First-principles data

* Co_Al substitution at the CSL Σ7 (321)[-111] symmetric tilt boundary in RuAl (CsCl structure), energetically preferred site, 1.00 nm² of boundary area per solute atom: DFT (r2SCAN) nearest Ru neighbour distance from the Co solute 2.39 Å, nearest Al neighbour distance from the Co solute 2.74 Å, Bader charge of the Co solute 0.12 e, Hirshfeld spin moment of the Co solute 1.93 μB, site volume of the Co solute from Voronoi tessellation 12.4 Å3